Formula & Symmetry & Case & measured & Functional & Result \\
\hline
ordered Hf$_{0.5}$Zr$_{0.5}$ & P$\bar{6}$m2, hexagonal & - & - & DFT-PBEsol & unit-cell parameter a 3.169 angstrom; lattice constant c 5.069 angstrom; crystal density 10.16 g/cm³; avg. NN distance r$_{NN}$ 3.126 angstrom; minimum first-shell coordination distance d$_{min}$ of Zr 3.126 angstrom; largest Zr–ligand distance in the first coordination shell 3.169 angstrom \\
PtSi$_{2}$Zr & Pmn2$_{1}$, orthorhombic & - & - & DFT-PBEsol & unit-cell parameter a 4.064 angstrom; cell parameter along the b axis 5.750 angstrom; lattice constant c 5.296 angstrom; crystal density 9.190 g/cm³; avg. NN distance r$_{NN}$ 2.572 angstrom; minimum first-shell coordination distance d$_{min}$ of Zr 2.755 angstrom \\
Co$_{2}$O$_{5}$Ti & Cmcm, orthorhombic & - & - & PBE+U & unit-cell parameter a 3.756 angstrom; cell parameter along the b axis 9.306 angstrom; lattice constant c 9.479 angstrom \\
Al$_{5}$CoNi$_{2}$Ru & Pmm2, orthorhombic & at 4 GPa & - & DFT-PBEsol & unit-cell parameter a 3.998 angstrom; cell parameter along the b axis 4.096 angstrom; lattice constant c 7.883 angstrom; crystal density 5.304 g/cm³; avg. NN distance r$_{NN}$ 2.375 angstrom; minimum first-shell coordination distance d$_{min}$ of Ru 2.394 angstrom \\
AlGaIn2S6 & #187 & under 1.5 GPa pressure & - & DFT-PBE & unit-cell parameter a 3.971 angstrom; lattice constant c 15.40 angstrom; crystal density 4.095 g/cm³; avg. NN distance r$_{NN}$ 2.444 angstrom; minimum first-shell coordination distance d$_{min}$ of In 2.666 angstrom; largest In–ligand distance in the first coordination shell 2.672 angstrom \\
AlInSe$_{3}$ & C2/m, monoclinic & +3% uniaxial strain along [100] & - & DFT-PBEsol & unit-cell parameter a 16.82 angstrom; cell parameter along the b axis 3.895 angstrom; lattice constant c 7.577 angstrom; crystal density 5.202 g/cm³; avg. NN distance r$_{NN}$ 2.553 angstrom; minimum first-shell coordination distance d$_{min}$ of In 2.549 angstrom \\
TaWMo2Ge4Si4 & Imm2 & at 10 GPa & - & DFT-PBE & unit-cell parameter a 4.584 angstrom; cell parameter along the b axis 9.168 angstrom; lattice constant c 8.031 angstrom; crystal density 9.442 g/cm³; avg. NN distance r$_{NN}$ 2.629 angstrom; minimum first-shell coordination distance d$_{min}$ of Ge 2.630 angstrom \\
ordered W$_{0.5}$Mo$_{0.5}$O$_{3}$ & P2$_{1}$/m, monoclinic & -1.5% biaxial strain in the (001) plane & - & rev-vdW-DF2 & unit-cell parameter a 3.783 angstrom; cell parameter along the b axis 3.682 angstrom; lattice constant c 14.57 angstrom; crystal density 6.151 g/cm³; avg. NN distance r$_{NN}$ 1.785 angstrom; minimum first-shell coordination distance d$_{min}$ of O 1.682 angstrom \\
O$_{7}$Si$_{2}$TmV & Cmme, orthorhombic & - & - & PBE+U & unit-cell parameter a 7.730 angstrom; cell parameter along the b axis 13.31 angstrom; lattice constant c 4.600 angstrom \\
Cd$_{4}$Hg$_{2}$STe$_{5}$ & P3m1, trigonal & +2% uniaxial strain along [0001] & - & DFT-PBE & unit-cell parameter a 4.592 angstrom; lattice constant c 23.04 angstrom; crystal density 6.003 g/cm³; avg. NN distance r$_{NN}$ 2.802 angstrom; minimum first-shell coordination distance d$_{min}$ of Cd 2.580 angstrom; largest Cd–ligand distance in the first coordination shell 2.879 angstrom \\
MoO$_{3}$ & Cmcm, orthorhombic & +1% biaxial strain in the (010) plane & unstrained MoO3 (orthorhombic, Pnma): density 4.692 g/cm³ & rev-vdW-DF2 & unit-cell parameter a 3.805 angstrom; cell parameter along the b axis 14.23 angstrom; lattice constant c 3.785 angstrom; crystal density 4.666 g/cm³; avg. NN distance r$_{NN}$ 1.809 angstrom; minimum first-shell coordination distance d$_{min}$ of Mo 1.679 angstrom \\
RbS$_{2}$Se$_{2}$TlYb$_{2}$ & R3m, rhombohedral & - & - & DFT-PBEsol & unit-cell parameter a 4.040 angstrom; lattice constant c 44.62 angstrom; crystal density 6.777 g/cm³; avg. NN distance r$_{NN}$ 2.867 angstrom; minimum first-shell coordination distance d$_{min}$ of Tl 3.097 angstrom; largest Tl–ligand distance in the first coordination shell 3.117 angstrom \\
CuN$_{2}$NaTi & P$\bar{4}$m2, tetragonal & - & - & DFT-PBEsol & unit-cell parameter a 3.533 angstrom; lattice constant c 5.517 angstrom; crystal density 3.916 g/cm³; avg. NN distance r$_{NN}$ 2.110 angstrom \\
ZnSnBi2 & R3m & - & - & DFT-PBEsol & unit-cell parameter a 4.599 angstrom; lattice constant c 22.13 angstrom; crystal density 7.402 g/cm³; avg. NN distance r$_{NN}$ 2.772 angstrom; minimum first-shell coordination distance d$_{min}$ of Zn 2.676 angstrom; largest Zn–ligand distance in the first coordination shell 2.828 angstrom \\
BCr$_{2}$P$_{2}$V$_{2}$ & P$\bar{6}$2m, hexagonal & - & - & DFT-PBE & unit-cell parameter a 9.481 angstrom; lattice constant c 3.151 angstrom \\
InNbO4 & Cmmm & at 15 GPa & - & DFT-PBEsol & unit-cell parameter a 6.605 angstrom; cell parameter along the b axis 6.724 angstrom; lattice constant c 3.090 angstrom; crystal density 6.575 g/cm³; avg. NN distance r$_{NN}$ 1.963 angstrom; min. NN distance for In 2.079 angstrom \\